crystal & symmetry & method & result \\
\hline
Tl2Rh2US6 (thallium rhodium uranium sulfide) & #12 & r2SCAN & average Bader charge of Tl 0.62 e; average Bader charge of Rh 0.58 e; average Bader charge of U 2.08 e; average Bader charge of S -0.75 e \\
CaY2Pt9 & R-3m & r2SCAN & average Bader charge of Ca 1.48 e; average Bader charge of Y 1.84 e; average Bader charge of Pt -0.57 e \\
tetragonal lead tellurite & - & r2SCAN & average Bader charge of Pb 1.45 e; average Bader charge of Te 2.29 e; average Bader charge of O -1.24 e \\
intermetallic RhCuSn4 & #140 & r2SCAN & average Bader charge of Rh -0.87 e; average Bader charge of Cu -0.02 e; average Bader charge of Sn 0.22 e \\
intermetallic La2Pt4Zn3Al & #115 & r2SCAN & average Bader charge of La 1.67 e; average Bader charge of Pt -1.49 e; average Bader charge of Zn 0.29 e; average Bader charge of Al 1.76 e \\
KTl2BiCl6 (potassium thallium bismuth chloride) & #146 & r2SCAN+rVV10 & average Bader charge of K 0.86 e; average Bader charge of Tl 0.77 e; average Bader charge of Bi 1.77 e; average Bader charge of Cl -0.69 e \\
Fe5Sc2GeB2 & #127 & r2SCAN & average Bader charge of Sc 1.50 e; average Bader charge of Fe -0.11 e; average Bader charge of Ge -0.60 e; average Bader charge of B -0.93 e \\
SrCaSnCl6 (strontium calcium tin chloride) & #102 & r2SCAN+rVV10 & average Bader charge of Sr 1.64 e; average Bader charge of Ca 1.61 e; average Bader charge of Sn 1.38 e; average Bader charge of Cl -0.77 e \\
DyRuB2 (dysprosium ruthenium boride) & #62 & r2SCAN & average Bader charge of Dy 1.56 e; average Bader charge of Ru -0.38 e; average Bader charge of B -0.59 e \\
V12Sn3Sb & Pmmm & r2SCAN & average Bader charge of V 0.43 e; average Bader charge of Sn -1.25 e; average Bader charge of Sb -1.38 e \\
intermetallic TaMo & #129 & r2SCAN & average Bader charge of Ta 0.44 e; average Bader charge of Mo -0.44 e \\
intermetallic MnFe3 & #187 & r2SCAN & average Bader charge of Mn 0.13 e; average Bader charge of Fe -0.04 e \\